Calculated properties

Be substituting for Ru in amorphous Ru70Ta30, mean across local environments, one per site; r²SCAN (remark: not checked against measurements; a learned potential made the glass; sites were chosen for an easy hop of the host's atom); barrier to hop into a neighbouring Ru vacancy 0.38 eV